First-principles data

With DFT (PBEsol), we obtain for ZrCoGa2 in Cmcm, No. 63 a lowest zone-center optical phonon frequency (negative if imaginary) of 110.6 cm^-1.
With DFT (PBEsol), we obtain for yttrium arsenate in P6_222, No. 180 a CBM effective mass of 0.74 m_0.
With DFT (PBEsol), we obtain for the L12 Ni3Ge(111) surface (film thickness 8.1 Å) a WF of 5.0 eV.
With r2SCAN+SOC, we obtain for Zr5Si3N in P6_3/mcm, No. 193 a N(E) within ~0.4 eV of E_F of 0.411 states/eV per atom.
Calculations on a neutral Bi vacancy in InAu2Bi in Pm (24-atom cell) with r2SCAN meta-GGA yield an average outward movement of the atoms coordinating the defect site of 0.014 Å and a largest displacement of a host atom of 0.216 Å.
Calculations on a neutral C-on-Sn antisite in zinc-blende SnC in F-43m (32-atom cell, C-rich) with PET-OMat-S (machine-learned potential) yield an E_form of 5.1 eV.
Calculations on a neutral Cu-on-In antisite in CuIn in P63/mmc (24-atom cell) with DFT (PBEsol) yield a N(E) within ~0.4 eV of E_F of 0.346 states/eV per atom.
Calculations on a neutral vacant Ga site (10-fold site) in SrAg3Ga9 in P-1, No. 2 (26 atoms per supercell, pure elements as reference) with PET-OMat-S (machine-learned potential) yield an E_form of -0.1 eV.